* Ti-doped monoclinic Hf0.5Zr0.5O2 (P21/c) with 25% of cation sites substituted, stress-free, one quasi-random Hf12Zr12Ti8O64 cell: r2SCAN+rVV10 (remark: not checked against measurements) Hill bulk modulus 167 GPa, Hill shear modulus 88 GPa
* 6-atom Ag cluster adsorbed on H-passivated Si(100)-2×1, one H bonded to every dimer atom, lowest heaped or upright form: r2SCAN+rVV10 shortest Ag-Ag distance within the cluster 2.61 Å, shortest distance to a surface H atom 1.79 Å, net Bader charge on the cluster 0.03 e, net Hirshfeld spin moment on the cluster 0.0 μB, adhesion energy against the free cluster frozen in this shape (positive if bound) 2.46 eV